## Sr(C5Me5)2 adsorbed on α-cristobalite SiO2(101) with 4.9 single silanols per nm², coverage 0.61 per nm², intact
RPBE-D3//r2SCAN+rVV10 results
remark: the same calculation in r2SCAN+rVV10 missed its lab check; at best metastable, as a reacted form is lower in r2SCAN+rVV10
adsorption energy (negative if bound): -1.10 eV

## fluorinated wurtzite ZnO(10-10), with 11.9 F per nm², reaction Zn* + 2 F* + 2 N2H4(g) → Zn vacancy + ZnF2(N2H4)2(g) at a top Zn atom (originally bonded to 4 F and 1 O), 1.34 nm² cell
HSE06-D3(BJ)//r2SCAN+rVV10 results
remark: not checked against measurements; the surface is metastable, as it has a lower form
overall reaction energy, normalised to the number of atoms removed: 0.54 eV